{"compound": "Pt3TeS5", "space_group": "Cm", "method": "r2SCAN+D3(BJ)", "enthalpy of formation [eV atom⁻¹]": -0.5}
{"compound": "Pb4SnS4Se", "space_group": "R3m", "method": "PBEsol", "enthalpy of formation [eV atom⁻¹]": -0.5}